First-principles data

We ran r2SCAN linear response on Fe2VSi [Fm-3m] (transition: Néel) and found that its spin-wave bandwidth (linear response) is 465 meV and its magnon velocity vm calculated by the linear-response method is 87.3 km s⁻¹.
We ran r2SCAN on CaYNi4 [F-43m] and found that its cell volume per atom is 15 A^3/atom.